Simulation summary

DFT-PBEsol run on RuFe₆ (C2/m, #12) finished: shortest Ru–X distance (X in the first shell) = 2.474 Å, first-shell Ru bond distance (max.) = 2.884 Å